| crystal | system | theory | remark | ΔBE_final(Al 2p3/2) vs. substrate peak [eV] |
|---|---|---|---|---|
| AlN(0001), with three F for every four top Al atoms | surface Al atom (bonded to 3 N, and to Cl of the adsorbate; 1.7 Å below the adsorbate-free surface's top heavy atom; one of 3 alike) beside intact adsorbed SiCl4, coverage 1.00 per nm² | r2SCAN ΔSCF on r2SCAN+rVV10 geometries | its lab check passed, but had no case like this; the slab has an unscreened polarization field; at best metastable, as a reacted form is lower; a bond of the surface opens | 0.08 |